Simulation summary

Task: estimate the DFT-r2SCAN result for B1 O3 Rb1 Sr1 (No. 194).
Answer: computed bandgap 3.8 eV